Calculated properties

[LAK on r2SCAN geometries] melt-quenched amorphous InGaZnO4 (quench rate 270 K/ps), O atom (bonded to 2 In and 1 Ga; 2.56 Å from the defect) at an O vacancy holding two H (charge 0; as two H on metals; the missing O was bonded to 2 In and 2 Ga; nearest metals Ga at 1.8 Å, In at 2.1 Å, Ga at 2.4 Å, In at 2.5 Å and In at 3.6 Å) (remark: such values missed their lab check; a learned potential made the glass): ¹⁷O C_Q = 4.87 MHz